| Compound | Case | Functional | Remark | Result |
|---|---|---|---|---|
| Ru(0001), with a quarter layer of O in hcp hollows (2×2) | C atom (in C6H14NSi; bonded to 3 H and C; one of 4 alike) of reacted SiH3(NiPr2) (split into C6H14NSi (on O and Ru) and 3 × H (on Ru)), coverage 0.99 per nm² | r2SCAN on r2SCAN+rVV10 geometries | other products may be lower; the hole is probably overscreened in this small cell | Bader charge of C (with the core hole, counting its charge) -1.10 e; adsorbate's gain of Bader electrons with the core hole (which overstates the charge transfer) 0.36 |
| alpha-quartz SiO2(0001) bearing 9.7 geminal silanol groups per square nanometer | C atom (in C12H33HfN4; bonded to 3 H and N; 2.3 Å above the adsorbate-free surface's top heavy atom; one of 2 alike) of reacted Hf(NEtMe)4 (turned into C12H33HfN4 (with H from the slab, on O)), adsorbed at a surface density of 0.70 × 10¹⁴ per cm² | r2SCAN on r2SCAN+rVV10 geometries | other products may be lower | Bader charge of C (ground state) 0.34 e; Bader charge of C (with the core hole, counting its charge) -0.75 e; adsorbate's gain of Bader electrons with the core hole (which overstates the charge transfer) 0.07; range of the initial-state C 1s shifts over the like atoms (highest less lowest) 0.27 eV |